First-principles data

When a free-standing (111) film of 6 cation layers cut from polar orthorhombic (Pca21) HfO2 (polar axis c, with 1 × (OH⁻ added on the positive face and H⁺ added on the negative face), doped with 2 Y for Hf and 1 O vacancy per 45 Å² cell, dopants in the middle layers) is calculated with r2SCAN+rVV10 (remark: not checked against measurements), the mean effective co-ordination number of yttrium is 7.75, the mean yttrium bond length ⟨d⟩ is 2.346 Å, the mean Bader charge qB of yttrium is 2.26 e, the shortest Y–Y distance is 3.54 Å, the shortest Y–V_O distance is 3.40 Å and the average bond vector change in regions remote from the dopants is 0.12 Å.
When an unsupported (-111) nanosheet comprising 6 cationic layers of m-ZrO2 (P21/c) (bare, doped with 1 Y for Zr and 1 interstitial H per 44 Å² cell, dopants in the middle layers) is calculated with r2SCAN+rVV10 (remark: not checked against measurements), the mean effective co-ordination number of yttrium is 6.8, the mean yttrium bond length ⟨d⟩ is 2.259 Å, the mean Bader charge qB of yttrium is 2.24 e, the shortest interatomic distance between Y and H is 2.69 Å and the average bond vector change in regions remote from the dopants is 0.02 Å.